First-principles data

tetragonal CuNpOP (P4/nmm) was studied in DFT (r2SCAN), where its density of electronic states g(E) within roughly 0.4 eV on either side of the Fermi level equals 0.725 states/eV per atom, its spin polarisation of the electronic states near the Fermi level equals 82.49 % and its largest local magnetic moment (spin contribution) equals 2.853 Bohr magnetons.
Within SCAN+rVV10, a neutral S vacancy (next to 2 Nb and 1 Ta) in Ta2NbMoS8 (Pmm2) (24-atom cell) is found to have a density of electronic states g(E) within roughly 0.4 eV on either side of the Fermi level of 0.387 states/eV per atom.